crystal, symmetry, system, method, calculated band gap [eV]
cubic intermetallic AgCuNiSn, F-43m, +1% (001) biaxial strain, PW91, 0.0